| Formula | Space group | Method | n (E ⊥ c) | experimental value |
|---|---|---|---|---|
| 33R-SiC | R3m | r2SCAN | 2.562 | SiC (hexagonal moissanite, P63mc): refractive index 2.648 (single crystal, at 589 nm, in the basal plane) |